Relaxed structures from a DFT study of B2H6 adsorbed on bare θ-TaN(0001), ending in Ta

They can include metastable forms and reference structures, such as a clean host or a free molecule. Learned potentials proposed many of the starting structures, and made any amorphous part.

A slab (B2H6N36Ta48), relaxed in r2SCAN+rVV10 with the first 36 atoms held:
92
Lattice="10.1499 0 0 -5.0749 8.79 0 0 0 30" pbc="T T F"
Ta 0 0 5
Ta 5.075 0 5
Ta 2.537 1.465 5
Ta 7.612 1.465 5
Ta 0 2.93 5
Ta 5.075 2.93 5
Ta -2.537 4.395 5
Ta 2.537 4.395 5
Ta 0 5.86 5
Ta 5.075 5.86 5
Ta -2.537 7.325 5
Ta 2.537 7.325 5
N 3.383 0 6.44
N 8.458 0 6.44
N 0.846 1.465 6.44
N 5.921 1.465 6.44
N -1.692 2.93 6.44
N 3.383 2.93 6.44
N 0.846 4.395 6.44
N 5.921 4.395 6.44
N -1.692 5.86 6.44
N 3.383 5.86 6.44
N -4.229 7.325 6.44
N 0.846 7.325 6.44
Ta 0 0 7.88
Ta 5.075 0 7.88
Ta 2.537 1.465 7.88
Ta 7.612 1.465 7.88
Ta 0 2.93 7.88
Ta 5.075 2.93 7.88
Ta -2.537 4.395 7.88
Ta 2.537 4.395 7.88
Ta 0 5.86 7.88
Ta 5.075 5.86 7.88
Ta -2.537 7.325 7.88
Ta 2.537 7.325 7.88
N 8.458 0 9.321
N 0.845 1.466 9.319
N 5.919 1.462 9.322
N 3.383 2.929 9.321
N 8.455 2.931 9.323
N 0.845 4.397 9.322
N 5.922 4.394 9.326
N -1.693 5.858 9.328
N 3.385 5.859 9.322
N 0.845 7.323 9.322
N 5.921 7.323 9.323
N -1.693 8.787 9.323
Ta 0.001 0 10.763
Ta 2.535 1.465 10.762
Ta 7.611 1.463 10.767
Ta -0.003 2.935 10.765
Ta 5.075 2.929 10.769
Ta -2.536 4.393 10.777
Ta 2.539 4.397 10.766
Ta -0.001 5.859 10.773
Ta 5.076 5.856 10.774
Ta -2.54 7.324 10.774
Ta 2.538 7.324 10.765
Ta 0 8.786 10.768
N 3.384 0.013 12.178
N 0.838 1.479 12.175
N 5.915 1.451 12.187
N 3.38 2.934 12.176
N 8.456 2.92 12.185
N 0.856 4.393 12.178
N 5.915 4.398 12.196
N -1.693 5.85 12.211
N 3.388 5.861 12.189
N 0.855 7.326 12.181
N 5.894 7.321 12.175
N 3.389 8.789 12.177
Ta 10.123 0.028 13.638
Ta 2.525 1.487 13.629
Ta 7.604 1.454 13.635
Ta 0.023 2.932 13.634
Ta 5.038 2.902 13.635
Ta 2.565 4.399 13.643
Ta -2.548 7.317 13.628
Ta 2.558 7.333 13.64
Ta 0.003 8.77 13.64
Ta 7.609 4.376 13.698
Ta 0.058 5.851 13.687
Ta 5.106 5.892 13.671
H 3.345 0.047 14.725
H 6.742 2.864 14.658
B -1.497 6.093 15.25
B -3.238 5.744 15.486
H 7.204 4.509 15.614
H -0.366 5.816 15.695
H 6.086 5.96 16.334
H -2.179 6.248 16.325

A slab (B2H6N36Ta48), relaxed in r2SCAN+rVV10 with the first 36 atoms held:
92
Lattice="10.1499 0 0 -5.0749 8.79 0 0 0 30" pbc="T T F"
Ta 0 0 5
Ta 5.075 0 5
Ta 2.537 1.465 5
Ta 7.612 1.465 5
Ta 0 2.93 5
Ta 5.075 2.93 5
Ta -2.537 4.395 5
Ta 2.537 4.395 5
Ta 0 5.86 5
Ta 5.075 5.86 5
Ta -2.537 7.325 5
Ta 2.537 7.325 5
N 3.383 0 6.44
N 8.458 0 6.44
N 0.846 1.465 6.44
N 5.921 1.465 6.44
N -1.692 2.93 6.44
N 3.383 2.93 6.44
N 0.846 4.395 6.44
N 5.921 4.395 6.44
N -1.692 5.86 6.44
N 3.383 5.86 6.44
N -4.229 7.325 6.44
N 0.846 7.325 6.44
Ta 0 0 7.88
Ta 5.075 0 7.88
Ta 2.537 1.465 7.88
Ta 7.612 1.465 7.88
Ta 0 2.93 7.88
Ta 5.075 2.93 7.88
Ta -2.537 4.395 7.88
Ta 2.537 4.395 7.88
Ta 0 5.86 7.88
Ta 5.075 5.86 7.88
Ta -2.537 7.325 7.88
Ta 2.537 7.325 7.88
N 0.845 1.463 9.319
N 5.922 1.463 9.324
N 3.383 2.931 9.321
N 8.456 2.927 9.32
N 0.845 4.395 9.321
N 5.92 4.395 9.322
N -1.691 5.86 9.323
N 3.382 5.862 9.323
N -4.229 7.324 9.321
N 0.847 7.325 9.328
N -1.691 8.788 9.322
N 3.38 8.788 9.326
Ta 5.078 0.001 10.773
Ta 2.537 1.466 10.761
Ta 7.613 1.462 10.774
Ta -0.002 2.926 10.762
Ta 5.076 2.931 10.767
Ta 2.535 4.399 10.766
Ta 7.611 4.394 10.765
Ta 0.002 5.858 10.77
Ta 5.074 5.864 10.768
Ta -2.537 7.324 10.768
Ta 2.536 7.324 10.781
Ta 5.074 8.788 10.764
N 3.375 0.005 12.175
N 0.846 1.468 12.163
N 5.924 1.475 12.187
N 3.38 2.939 12.171
N 8.457 2.927 12.179
N 0.849 4.376 12.171
N 5.917 4.397 12.173
N -1.694 5.856 12.175
N 3.384 5.863 12.193
N -4.222 7.317 12.18
N 0.84 7.326 12.208
N 3.392 8.785 12.205
Ta 2.519 1.49 13.631
Ta 0.011 2.93 13.631
Ta 5.054 2.957 13.645
Ta 2.537 4.384 13.643
Ta 7.598 4.381 13.636
Ta 5.089 5.842 13.642
Ta -2.522 7.309 13.648
Ta 4.993 0.041 13.653
Ta 7.627 1.506 13.675
Ta -0.019 5.815 13.67
Ta 2.556 7.305 13.689
Ta -5.021 8.782 13.655
H 6.67 0.058 14.479
B 8.589 0.009 15.288
B -0.234 7.281 15.252
H 4.727 8.783 15.637
H 8.019 1.042 15.728
H -0.008 6.168 15.738
H 2.946 7.751 15.712
H -0.207 8.286 15.937

A slab (B2H6N36Ta48), relaxed in r2SCAN+rVV10 with the first 36 atoms held:
92
Lattice="10.1499 0 0 -5.0749 8.79 0 0 0 30" pbc="T T F"
Ta 0 0 5
Ta 5.075 0 5
Ta 2.537 1.465 5
Ta 7.612 1.465 5
Ta 0 2.93 5
Ta 5.075 2.93 5
Ta -2.537 4.395 5
Ta 2.537 4.395 5
Ta 0 5.86 5
Ta 5.075 5.86 5
Ta -2.537 7.325 5
Ta 2.537 7.325 5
N 3.383 0 6.44
N 8.458 0 6.44
N 0.846 1.465 6.44
N 5.921 1.465 6.44
N -1.692 2.93 6.44
N 3.383 2.93 6.44
N 0.846 4.395 6.44
N 5.921 4.395 6.44
N -1.692 5.86 6.44
N 3.383 5.86 6.44
N -4.229 7.325 6.44
N 0.846 7.325 6.44
Ta 0 0 7.88
Ta 5.075 0 7.88
Ta 2.537 1.465 7.88
Ta 7.612 1.465 7.88
Ta 0 2.93 7.88
Ta 5.075 2.93 7.88
Ta -2.537 4.395 7.88
Ta 2.537 4.395 7.88
Ta 0 5.86 7.88
Ta 5.075 5.86 7.88
Ta -2.537 7.325 7.88
Ta 2.537 7.325 7.88
N 8.457 -0.001 9.321
N 0.845 1.464 9.321
N 5.919 1.464 9.323
N -1.693 2.93 9.321
N 3.382 2.929 9.323
N 0.847 4.395 9.323
N 5.92 4.395 9.325
N -1.693 5.86 9.325
N 3.385 5.859 9.324
N -4.229 7.322 9.326
N 0.846 7.324 9.323
N -1.693 8.787 9.324
Ta 0 0 10.765
Ta 2.536 1.464 10.767
Ta 7.609 1.466 10.766
Ta 0.001 2.933 10.766
Ta 5.075 2.93 10.769
Ta -2.537 4.393 10.768
Ta 2.54 4.394 10.768
Ta -0.001 5.86 10.768
Ta 5.075 5.86 10.778
Ta -2.537 7.325 10.777
Ta 2.539 7.325 10.767
Ta -0.001 8.787 10.768
N 3.385 0 12.187
N 8.446 0.006 12.17
N 0.844 1.476 12.171
N 5.915 1.46 12.177
N -1.688 2.922 12.176
N 3.382 2.924 12.179
N 0.852 4.397 12.178
N 5.921 4.392 12.191
N -1.69 5.857 12.188
N 3.379 5.857 12.188
N 0.85 7.323 12.179
N 5.919 7.326 12.192
Ta 10.118 0.049 13.621
Ta 2.536 1.46 13.645
Ta 7.61 1.46 13.642
Ta 0.005 2.93 13.642
Ta 5.048 2.905 13.642
Ta 2.555 4.402 13.648
Ta 0.033 5.867 13.64
Ta 2.535 7.324 13.645
Ta -0.018 8.781 13.648
Ta -2.533 4.39 13.665
Ta 5.081 5.851 13.663
Ta -2.534 7.31 13.659
H -4.298 7.445 14.695
B 6.948 5.533 15.463
H -2.574 4.462 15.652
H 5.821 5.502 16.229
H -2.614 6.499 16.228
B 6.548 6.229 17.053
H 5.949 7.252 17.146
H 6.916 5.597 17.991

A slab (B2H6N36Ta48), relaxed in r2SCAN+rVV10 with the first 36 atoms held:
92
Lattice="10.1499 0 0 -5.0749 8.79 0 0 0 30" pbc="T T F"
Ta 0 0 5
Ta 5.075 0 5
Ta 2.537 1.465 5
Ta 7.612 1.465 5
Ta 0 2.93 5
Ta 5.075 2.93 5
Ta -2.537 4.395 5
Ta 2.537 4.395 5
Ta 0 5.86 5
Ta 5.075 5.86 5
Ta -2.537 7.325 5
Ta 2.537 7.325 5
N 3.383 0 6.44
N 8.458 0 6.44
N 0.846 1.465 6.44
N 5.921 1.465 6.44
N -1.692 2.93 6.44
N 3.383 2.93 6.44
N 0.846 4.395 6.44
N 5.921 4.395 6.44
N -1.692 5.86 6.44
N 3.383 5.86 6.44
N -4.229 7.325 6.44
N 0.846 7.325 6.44
Ta 0 0 7.88
Ta 5.075 0 7.88
Ta 2.537 1.465 7.88
Ta 7.612 1.465 7.88
Ta 0 2.93 7.88
Ta 5.075 2.93 7.88
Ta -2.537 4.395 7.88
Ta 2.537 4.395 7.88
Ta 0 5.86 7.88
Ta 5.075 5.86 7.88
Ta -2.537 7.325 7.88
Ta 2.537 7.325 7.88
N 8.457 0.001 9.323
N 0.845 1.465 9.324
N 5.921 1.465 9.323
N -1.691 2.929 9.326
N 3.385 2.929 9.324
N 0.848 4.393 9.322
N 5.92 4.394 9.327
N -1.693 5.858 9.322
N 3.384 5.858 9.323
N 0.844 7.324 9.322
N 5.917 7.324 9.322
N -1.694 8.788 9.32
Ta 10.147 0.001 10.768
Ta 2.537 1.463 10.765
Ta 7.614 1.464 10.772
Ta 0 2.931 10.771
Ta 5.075 2.931 10.774
Ta -2.536 4.396 10.773
Ta 2.543 4.395 10.77
Ta 0.001 5.858 10.764
Ta 5.074 5.86 10.772
Ta -2.542 7.323 10.764
Ta 2.536 7.325 10.766
Ta -0.001 8.789 10.763
N 8.449 -0.001 12.19
N 5.934 1.444 12.172
N 0.841 1.466 12.178
N 3.378 2.922 12.185
N 8.457 2.917 12.195
N 0.858 4.398 12.189
N 5.92 4.396 12.2
N -1.679 5.87 12.175
N 3.375 5.864 12.184
N -4.231 7.33 12.181
N 0.839 7.32 12.177
N -1.699 8.776 12.178
Ta 10.131 0.021 13.641
Ta 2.543 1.446 13.634
Ta 0.036 2.928 13.647
Ta 5.107 2.92 13.637
Ta 2.535 4.408 13.643
Ta 0.007 5.844 13.639
Ta -2.551 7.343 13.633
Ta 2.516 7.321 13.642
Ta -0.006 8.759 13.638
Ta 7.554 1.458 13.662
Ta -2.51 4.423 13.666
Ta 5.057 5.921 13.693
H 9.293 1.473 14.688
H 3.374 2.876 14.732
B 5.763 4.482 15.237
B 6.954 3.188 15.488
H -2.106 3.924 15.493
H 5.334 5.569 15.679
H 7.165 2.377 16.349
H 5.967 3.835 16.317

A slab (B2H6N36Ta48), relaxed in r2SCAN+rVV10 with the first 36 atoms held:
92
Lattice="10.1499 0 0 -5.0749 8.79 0 0 0 30" pbc="T T F"
Ta 0 0 5
Ta 5.075 0 5
Ta 2.537 1.465 5
Ta 7.612 1.465 5
Ta 0 2.93 5
Ta 5.075 2.93 5
Ta -2.537 4.395 5
Ta 2.537 4.395 5
Ta 0 5.86 5
Ta 5.075 5.86 5
Ta -2.537 7.325 5
Ta 2.537 7.325 5
N 3.383 0 6.44
N 8.458 0 6.44
N 0.846 1.465 6.44
N 5.921 1.465 6.44
N -1.692 2.93 6.44
N 3.383 2.93 6.44
N 0.846 4.395 6.44
N 5.921 4.395 6.44
N -1.692 5.86 6.44
N 3.383 5.86 6.44
N -4.229 7.325 6.44
N 0.846 7.325 6.44
Ta 0 0 7.88
Ta 5.075 0 7.88
Ta 2.537 1.465 7.88
Ta 7.612 1.465 7.88
Ta 0 2.93 7.88
Ta 5.075 2.93 7.88
Ta -2.537 4.395 7.88
Ta 2.537 4.395 7.88
Ta 0 5.86 7.88
Ta 5.075 5.86 7.88
Ta -2.537 7.325 7.88
Ta 2.537 7.325 7.88
N 8.456 0.002 9.325
N 0.843 1.464 9.321
N 5.923 1.464 9.323
N 3.383 2.929 9.319
N 8.455 2.927 9.324
N 0.847 4.394 9.317
N 5.921 4.396 9.328
N -1.694 5.858 9.322
N 3.387 5.861 9.324
N 0.847 7.325 9.32
N 5.918 7.322 9.325
N -1.694 8.787 9.319
Ta 5.074 0 10.763
Ta 2.534 1.462 10.76
Ta 7.612 1.463 10.78
Ta -0.002 2.929 10.763
Ta 5.074 2.932 10.764
Ta 2.541 4.397 10.763
Ta 7.611 4.393 10.775
Ta 0.002 5.86 10.758
Ta 5.076 5.857 10.784
Ta -2.541 7.323 10.768
Ta 2.541 7.329 10.771
Ta 5.072 8.789 10.772
N 8.455 0.008 12.202
N 0.845 1.467 12.176
N 5.92 1.46 12.18
N 3.365 2.924 12.164
N 8.463 2.907 12.186
N 0.86 4.394 12.168
N 5.918 4.389 12.214
N -1.677 5.879 12.171
N 3.379 5.861 12.191
N 0.856 7.329 12.168
N 5.916 7.327 12.195
N -1.703 8.781 12.178
Ta 2.521 1.443 13.634
Ta 5.022 2.844 13.637
Ta 0.024 2.938 13.632
Ta -2.522 4.412 13.635
Ta 2.533 4.394 13.637
Ta 0.046 5.869 13.614
Ta -2.548 7.335 13.646
Ta -0.014 8.769 13.63
Ta 7.608 1.532 13.721
Ta 5.058 5.881 13.716
Ta 2.541 7.332 13.651
Ta 5.071 8.789 13.651
H -1.58 5.854 14.679
B 6.54 3.136 15.404
H 5.301 2.8 15.512
B 6.452 5.001 15.601
H 5.22 5.321 15.654
H 7.261 2.204 15.821
H -3.069 5.64 16.402
H 6.429 3.873 16.462

A slab (B2H6N36Ta48), relaxed in r2SCAN+rVV10 with the first 36 atoms held:
92
Lattice="10.1499 0 0 -5.0749 8.79 0 0 0 30" pbc="T T F"
Ta 0 0 5
Ta 5.075 0 5
Ta 2.537 1.465 5
Ta 7.612 1.465 5
Ta 0 2.93 5
Ta 5.075 2.93 5
Ta -2.537 4.395 5
Ta 2.537 4.395 5
Ta 0 5.86 5
Ta 5.075 5.86 5
Ta -2.537 7.325 5
Ta 2.537 7.325 5
N 3.383 0 6.44
N 8.458 0 6.44
N 0.846 1.465 6.44
N 5.921 1.465 6.44
N -1.692 2.93 6.44
N 3.383 2.93 6.44
N 0.846 4.395 6.44
N 5.921 4.395 6.44
N -1.692 5.86 6.44
N 3.383 5.86 6.44
N -4.229 7.325 6.44
N 0.846 7.325 6.44
Ta 0 0 7.88
Ta 5.075 0 7.88
Ta 2.537 1.465 7.88
Ta 7.612 1.465 7.88
Ta 0 2.93 7.88
Ta 5.075 2.93 7.88
Ta -2.537 4.395 7.88
Ta 2.537 4.395 7.88
Ta 0 5.86 7.88
Ta 5.075 5.86 7.88
Ta -2.537 7.325 7.88
Ta 2.537 7.325 7.88
N 8.458 0.001 9.321
N 0.844 1.466 9.325
N 5.919 1.465 9.322
N -1.691 2.931 9.327
N 3.382 2.93 9.325
N 0.846 4.392 9.327
N 5.923 4.394 9.326
N -1.694 5.858 9.327
N 3.384 5.857 9.323
N -4.228 7.325 9.325
N 0.845 7.324 9.321
N -1.696 8.787 9.325
Ta 0.001 0.001 10.767
Ta 2.534 1.463 10.768
Ta 7.611 1.468 10.765
Ta 0.002 2.93 10.777
Ta 5.075 2.929 10.767
Ta 2.538 4.394 10.771
Ta 7.612 4.393 10.775
Ta 0.002 5.86 10.763
Ta 5.079 5.861 10.768
Ta -2.539 7.324 10.776
Ta 2.54 7.325 10.758
Ta -0.005 8.787 10.763
N 3.376 -0.001 12.189
N 8.459 0 12.171
N 0.85 1.456 12.189
N 5.902 1.455 12.174
N -1.684 2.925 12.194
N 3.38 2.927 12.188
N 0.842 4.387 12.198
N 5.922 4.393 12.192
N -1.699 5.863 12.207
N 3.386 5.863 12.183
N -4.232 7.329 12.19
N 0.864 7.344 12.162
Ta 5.068 0.044 13.634
Ta 7.588 1.405 13.626
Ta 2.524 1.475 13.647
Ta 5.033 2.913 13.638
Ta 0.003 5.894 13.619
Ta 5.06 5.887 13.63
Ta 2.545 7.345 13.626
Ta 5.066 8.776 13.645
Ta -0.002 2.911 13.679
Ta 2.561 4.388 13.654
Ta 7.596 4.383 13.672
Ta -2.534 7.332 13.705
H 1.713 5.919 14.644
H 8.323 2.85 14.717
H 5.877 4.386 14.718
B -0.364 4.579 15.306
B -1.617 5.817 15.283
H -2.334 4.85 15.68
H -2.034 6.866 15.808
H -0.234 3.667 16.089

A slab (B2H6N36Ta48), relaxed in r2SCAN+rVV10 with the first 36 atoms held:
92
Lattice="10.1499 0 0 -5.0749 8.79 0 0 0 30" pbc="T T F"
Ta 0 0 5
Ta 5.075 0 5
Ta 2.537 1.465 5
Ta 7.612 1.465 5
Ta 0 2.93 5
Ta 5.075 2.93 5
Ta -2.537 4.395 5
Ta 2.537 4.395 5
Ta 0 5.86 5
Ta 5.075 5.86 5
Ta -2.537 7.325 5
Ta 2.537 7.325 5
N 3.383 0 6.44
N 8.458 0 6.44
N 0.846 1.465 6.44
N 5.921 1.465 6.44
N -1.692 2.93 6.44
N 3.383 2.93 6.44
N 0.846 4.395 6.44
N 5.921 4.395 6.44
N -1.692 5.86 6.44
N 3.383 5.86 6.44
N -4.229 7.325 6.44
N 0.846 7.325 6.44
Ta 0 0 7.88
Ta 5.075 0 7.88
Ta 2.537 1.465 7.88
Ta 7.612 1.465 7.88
Ta 0 2.93 7.88
Ta 5.075 2.93 7.88
Ta -2.537 4.395 7.88
Ta 2.537 4.395 7.88
Ta 0 5.86 7.88
Ta 5.075 5.86 7.88
Ta -2.537 7.325 7.88
Ta 2.537 7.325 7.88
N 0.843 1.465 9.323
N 5.922 1.463 9.322
N 3.384 2.93 9.321
N 8.456 2.931 9.326
N 0.845 4.396 9.325
N 5.921 4.396 9.327
N -1.692 5.857 9.327
N 3.385 5.859 9.325
N 0.845 7.32 9.325
N 5.918 7.324 9.327
N -1.693 8.789 9.321
N 3.383 8.789 9.325
Ta -0.001 0 10.771
Ta 2.536 1.468 10.758
Ta 7.612 1.465 10.767
Ta -0.002 2.934 10.768
Ta 5.078 2.93 10.765
Ta 2.538 4.396 10.767
Ta 7.611 4.393 10.775
Ta -0.001 5.858 10.776
Ta 5.074 5.862 10.777
Ta -2.538 7.327 10.763
Ta 2.538 7.321 10.768
Ta -0.001 8.784 10.763
N 3.391 0.025 12.162
N 5.921 1.444 12.174
N 0.847 1.469 12.183
N 3.383 2.931 12.171
N 8.456 2.93 12.192
N 0.85 4.395 12.19
N 5.912 4.4 12.194
N -1.686 5.856 12.207
N 3.374 5.86 12.189
N 0.849 7.318 12.189
N 5.916 7.318 12.197
N 3.382 8.786 12.188
Ta 5.117 0.016 13.634
Ta 7.619 1.421 13.638
Ta 2.551 1.482 13.626
Ta 0.031 2.931 13.63
Ta 5.035 2.88 13.626
Ta 2.53 4.38 13.645
Ta -2.51 7.344 13.62
Ta 2.553 7.319 13.647
Ta 10.132 0.017 13.654
Ta 7.61 4.375 13.672
Ta 5.06 5.849 13.678
Ta 0.005 5.867 13.705
H 1.73 0.049 14.643
H 8.473 2.887 14.717
H 5.918 4.241 14.716
B -1.766 5.904 15.283
B -3.464 6.369 15.307
H -2.247 4.801 15.681
H -0.648 6.066 15.806
H 5.832 6.027 16.091

A slab (B2H6N36Ta48), relaxed in r2SCAN+rVV10 with the first 36 atoms held:
92
Lattice="10.1499 0 0 -5.0749 8.79 0 0 0 30" pbc="T T F"
Ta 0 0 5
Ta 5.075 0 5
Ta 2.537 1.465 5
Ta 7.612 1.465 5
Ta 0 2.93 5
Ta 5.075 2.93 5
Ta -2.537 4.395 5
Ta 2.537 4.395 5
Ta 0 5.86 5
Ta 5.075 5.86 5
Ta -2.537 7.325 5
Ta 2.537 7.325 5
N 3.383 0 6.44
N 8.458 0 6.44
N 0.846 1.465 6.44
N 5.921 1.465 6.44
N -1.692 2.93 6.44
N 3.383 2.93 6.44
N 0.846 4.395 6.44
N 5.921 4.395 6.44
N -1.692 5.86 6.44
N 3.383 5.86 6.44
N -4.229 7.325 6.44
N 0.846 7.325 6.44
Ta 0 0 7.88
Ta 5.075 0 7.88
Ta 2.537 1.465 7.88
Ta 7.612 1.465 7.88
Ta 0 2.93 7.88
Ta 5.075 2.93 7.88
Ta -2.537 4.395 7.88
Ta 2.537 4.395 7.88
Ta 0 5.86 7.88
Ta 5.075 5.86 7.88
Ta -2.537 7.325 7.88
Ta 2.537 7.325 7.88
N 3.381 0.001 9.327
N 0.848 1.462 9.327
N 5.92 1.463 9.322
N 3.382 2.929 9.327
N 8.457 2.929 9.321
N 0.847 4.396 9.326
N 5.92 4.395 9.323
N -1.692 5.861 9.324
N 3.382 5.858 9.326
N 0.844 7.323 9.325
N 5.919 7.327 9.326
N 3.386 8.787 9.325
Ta 2.54 1.465 10.775
Ta 7.615 1.46 10.762
Ta -0.001 2.931 10.759
Ta 5.075 2.928 10.765
Ta -2.539 4.397 10.761
Ta 2.538 4.396 10.775
Ta -0.001 5.859 10.77
Ta 5.073 5.861 10.768
Ta -2.541 7.329 10.77
Ta 2.538 7.322 10.768
Ta -5.073 8.789 10.777
Ta -0.002 8.789 10.766
N 3.38 0.001 12.196
N 5.93 1.45 12.173
N 0.853 1.459 12.204
N 3.385 2.939 12.196
N 8.428 2.931 12.161
N 0.854 4.396 12.195
N 5.923 4.401 12.176
N -1.697 5.862 12.185
N 3.388 5.868 12.193
N 0.845 7.318 12.186
N 5.914 7.323 12.192
N 3.383 8.782 12.189
Ta 7.569 1.422 13.63
Ta -0.037 2.921 13.6
Ta 5.122 2.932 13.627
Ta 7.59 4.411 13.637
Ta 5.095 5.864 13.648
Ta -2.544 7.282 13.637
Ta 2.533 7.319 13.647
Ta 0.032 8.768 13.639
Ta 10.142 0.005 13.707
Ta 2.552 1.459 13.678
Ta 2.557 4.41 13.675
Ta -0.006 5.871 13.658
H 3.526 2.846 14.725
H 8.42 2.915 14.704
H -1.658 8.755 14.721
B 0.862 1.604 15.289
B 1.228 3.354 15.276
H 2.044 1.409 15.681
H 0.116 0.745 15.796
H 2.052 3.906 15.979

A slab (B2H6N36Ta48), relaxed in rev-vdW-DF2 with the first 36 atoms held:
92
Lattice="10.1844 0 0 -5.0922 8.8199 0 0 0 30.102" pbc="T T F"
Ta 0 0 5.017
Ta 5.092 0 5.017
Ta 2.546 1.47 5.017
Ta 7.638 1.47 5.017
Ta 0 2.94 5.017
Ta 5.092 2.94 5.017
Ta -2.546 4.41 5.017
Ta 2.546 4.41 5.017
Ta 0 5.88 5.017
Ta 5.092 5.88 5.017
Ta -2.546 7.35 5.017
Ta 2.546 7.35 5.017
N 3.394 0 6.462
N 8.487 0 6.462
N 0.849 1.47 6.462
N 5.941 1.47 6.462
N -1.698 2.94 6.462
N 3.395 2.94 6.462
N 0.849 4.41 6.462
N 5.941 4.41 6.462
N -1.698 5.88 6.462
N 3.394 5.88 6.462
N -4.243 7.35 6.462
N 0.849 7.35 6.462
Ta 0 0 7.907
Ta 5.092 0 7.907
Ta 2.546 1.47 7.907
Ta 7.638 1.47 7.907
Ta 0 2.94 7.907
Ta 5.092 2.94 7.907
Ta -2.546 4.41 7.907
Ta 2.546 4.41 7.907
Ta 0 5.88 7.907
Ta 5.092 5.88 7.907
Ta -2.546 7.35 7.907
Ta 2.546 7.35 7.907
N 3.393 0.002 9.358
N 0.851 1.468 9.358
N 5.941 1.468 9.354
N -1.698 2.939 9.353
N 3.394 2.94 9.359
N 0.85 4.412 9.358
N 5.94 4.41 9.355
N -1.698 5.882 9.356
N 3.394 5.878 9.358
N 0.847 7.349 9.358
N -4.245 7.352 9.358
N 3.398 8.817 9.357
Ta 0.002 0 10.812
Ta 2.549 1.471 10.809
Ta 7.641 1.465 10.799
Ta -0.001 2.942 10.794
Ta 5.093 2.938 10.802
Ta -2.548 4.412 10.798
Ta 2.547 4.412 10.811
Ta -0.001 5.879 10.807
Ta 5.091 5.881 10.805
Ta 2.547 7.347 10.805
Ta -2.55 7.354 10.806
Ta -0.002 8.819 10.803
N 3.391 0.002 12.237
N 0.856 1.464 12.244
N 5.95 1.454 12.216
N 3.396 2.949 12.236
N 8.457 2.941 12.202
N 0.859 4.411 12.236
N 5.943 4.417 12.218
N -1.703 5.882 12.227
N 3.4 5.889 12.236
N 0.848 7.343 12.228
N 5.935 7.35 12.234
N 3.395 8.813 12.231
Ta -0.035 2.929 13.641
Ta 10.177 0.002 13.746
Ta 7.595 1.428 13.673
Ta 2.561 1.466 13.718
Ta 5.138 2.945 13.67
Ta 2.561 4.42 13.716
Ta 7.618 4.426 13.68
Ta -0.003 5.891 13.702
Ta 5.112 5.883 13.691
Ta -2.553 7.308 13.681
Ta 2.541 7.345 13.691
Ta 0.031 8.8 13.682
H 3.538 2.854 14.783
H 8.452 2.926 14.761
H -1.666 8.786 14.778
B 0.865 1.609 15.335
B 1.23 3.362 15.33
H 2.05 1.406 15.735
H 0.109 0.747 15.837
H 2.043 3.911 16.056

A slab (B2H6N36Ta48), relaxed in vdW-DF2 with the first 36 atoms held:
92
Lattice="10.427 0 0 -5.2135 9.03 0 0 0 30.819" pbc="T T F"
Ta 0 0 5.137
Ta 5.214 0 5.137
Ta 2.606 1.505 5.137
Ta 7.82 1.505 5.137
Ta 0 3.01 5.137
Ta 5.214 3.01 5.137
Ta -2.606 4.515 5.137
Ta 2.606 4.515 5.137
Ta 0 6.02 5.137
Ta 5.213 6.02 5.137
Ta -2.606 7.525 5.137
Ta 2.606 7.525 5.137
N 3.475 0 6.616
N 8.689 0 6.616
N 0.869 1.505 6.616
N 6.083 1.505 6.616
N -1.738 3.01 6.616
N 3.475 3.01 6.616
N 0.869 4.515 6.616
N 6.083 4.515 6.616
N -1.738 6.02 6.616
N 3.475 6.02 6.616
N -4.345 7.525 6.616
N 0.869 7.525 6.616
Ta 0 0 8.095
Ta 5.214 0 8.095
Ta 2.606 1.505 8.095
Ta 7.82 1.505 8.095
Ta 0 3.01 8.095
Ta 5.214 3.01 8.095
Ta -2.606 4.515 8.095
Ta 2.606 4.515 8.095
Ta 0 6.02 8.095
Ta 5.213 6.02 8.095
Ta -2.606 7.525 8.095
Ta 2.606 7.525 8.095
N 3.473 0.001 9.581
N 0.871 1.503 9.582
N 6.082 1.503 9.577
N -1.738 3.009 9.576
N 3.474 3.009 9.582
N 0.87 4.516 9.581
N 6.081 4.514 9.578
N -1.738 6.021 9.579
N 3.474 6.018 9.581
N -4.347 7.527 9.582
N 0.867 7.524 9.581
N 3.479 9.027 9.58
Ta 0.002 0 11.071
Ta 5.211 0 11.06
Ta 2.609 1.506 11.069
Ta 7.825 1.501 11.057
Ta 0 3.012 11.054
Ta 5.214 3.008 11.059
Ta -2.608 4.516 11.056
Ta 2.607 4.516 11.071
Ta -0.002 6.019 11.065
Ta 5.211 6.02 11.062
Ta -2.612 7.53 11.064
Ta 2.607 7.522 11.063
N 3.468 0.006 12.522
N 0.881 1.502 12.538
N 6.095 1.488 12.501
N 3.474 3.015 12.522
N 8.668 3.013 12.486
N 0.878 4.511 12.528
N 6.087 4.518 12.503
N -1.749 6.023 12.511
N 3.478 6.027 12.52
N 0.865 7.52 12.511
N 6.074 7.523 12.52
N 3.476 9.023 12.515
Ta 7.769 1.459 14.002
Ta -0.032 2.998 13.986
Ta 5.259 3.016 14.001
Ta 2.622 4.53 14.044
Ta 7.795 4.531 14.013
Ta -0.007 6.038 14.031
Ta 5.234 6.026 14.021
Ta -2.613 7.472 14.011
Ta 2.602 7.519 14.02
Ta 0.037 9.005 14.013
Ta 10.417 0.003 14.08
Ta 2.623 1.489 14.055
H 3.627 2.934 15.103
H 8.638 2.989 15.081
H -1.696 8.98 15.098
B 0.897 1.651 15.701
B 1.236 3.434 15.701
H 2.061 1.433 16.093
H 0.142 0.839 16.232
H 1.969 3.9 16.522
